Simulation summary

crystal  space group  case  functional  remark  result
bixbyite In$_{2}$O$_{3}$  Ia$\bar{3}$, #206  pair made of C substituting for O and a F interstitial defect  HSE06  C_O–F_i(+3) can rearrange into a lower defect; C_O–F_i(+3) may not be converged; C_O(+6) may not be converged; F_i(+1) can rearrange into a lower defect; F_i can rearrange into a lower defect  pairing energy (Fermi level at the host's own trapped hole's level, energy cost of separating the pair) -2.20 eV
monoclinic HfO2  P21/c  In on Hf's site next to Ti on Hf's site  r²SCAN  -  pairing energy (($\mathrm{In_{Hf}}$–$\mathrm{Ti_{Hf}}$)[-1] formed from $\mathrm{In_{Hf}}$[-1] + $\mathrm{Ti_{Hf}}$[0], energy cost of separating the pair) 0.15 eV; pairing energy (($\mathrm{In_{Hf}}$–$\mathrm{Ti_{Hf}}$)[-2] formed from $\mathrm{In_{Hf}}$[-1] + $\mathrm{Ti_{Hf}}$[-1], energy cost of separating the pair) -0.14 eV; pairing energy (($\mathrm{In_{Hf}}$–$\mathrm{Ti_{Hf}}$)[-3] formed from $\mathrm{In_{Hf}}$[-1] + $\mathrm{Ti_{Hf}}$[-2], energy cost of separating the pair) -0.32 eV
cuprite (Cu$_{2}$O)  -  pair made of Zn substituting for Cu and a H interstitial defect  HSE06  the host may rearrange around H_i(-1)  pairing energy (($\mathrm{Zn_{Cu}}$–$\mathrm{H_{i}}$)[-1] formed from $\mathrm{Zn_{Cu}}$[0] + $\mathrm{H_{i}}$[-1], energy cost of separating the pair) 0.63 eV
tungstenite (WS$_{2}$)  P6$_{3}$/mmc, #194  pair made of N substituting for S and a H interstitial defect  HSE06  -  pairing energy (Fermi energy at the valence band edge, energy cost of separating the pair) 2.79 eV; pairing energy (Fermi energy at mid-gap, energy cost of separating the pair) 3.01 eV; pairing energy (Fermi energy at the conduction band edge, energy cost of separating the pair) 2.19 eV; pairing energy (neutral defects, energy cost of separating the pair) 3.81 eV
β-Ga2O3  C2/m  F on O's site next to F on O's site  r²SCAN  -  pairing energy (($\mathrm{F_{O}}$–$\mathrm{F_{O}}$)[+2] formed from $\mathrm{F_{O}}$[+1] + $\mathrm{F_{O}}$[+1], energy cost of separating the pair) -0.27 eV
tetragonal rutile SnO$_{2}$  -  pair made of N substituting for O and Ta substituting for Sn  HSE06  N_O–Ta_Sn(+6) may not be converged; the host may rearrange around N_O–Ta_Sn(+6); N_O(+5) can rearrange into a lower defect; N_O(+5) may not be converged; the host may rearrange around N_O(+5)  pairing energy (Fermi energy at the valence band edge, energy cost of separating the pair) -0.51 eV
InGaZnO4  P2/m  W on In's site next to a vacancy of Ga, an ordered alloy  HSE06  W_In–v_Ga can rearrange into a lower defect; W_In(+3) may not be converged; v_Ga(-1) can rearrange into a lower defect; v_Ga can rearrange into a lower defect  pairing energy (($\mathrm{W_{In}}$–$\mathrm{V_{Ga}}$)[+2] formed from $\mathrm{W_{In}}$[+3] + $\mathrm{V_{Ga}}$[-1], energy cost of separating the pair) 1.60 eV
cubic BN  -  pair made of a H interstitial defect and a H interstitial defect  r²SCAN  -  pairing energy (($\mathrm{H_{i}}$–$\mathrm{H_{i}}$)[+2] formed from $\mathrm{H_{i}}$[+1] + $\mathrm{H_{i}}$[+1], energy cost of separating the pair) -0.41 eV; pairing energy (($\mathrm{H_{i}}$–$\mathrm{H_{i}}$)[0] formed from $\mathrm{H_{i}}$[0] + $\mathrm{H_{i}}$[0], energy cost of separating the pair) 3.33 eV